DFT results

pristine NiAl(110), MoCl5 adsorbed on a full inhibitor layer of butanethiol (bound by BuSH → C4H9S* + ½ H2; 6.5 per nm²), simulation cell cross-section 0.92 nm² | r2SCAN+rVV10 (remark: the adsorbed precursor is ionized, so this holds only at about one per cell) | shortest Mo–H distance between the molecule and an inhibitor (Mo in the molecule, H in the inhibitor): 2.85 Å | total Bader charge of the adsorbed molecule: -0.50 e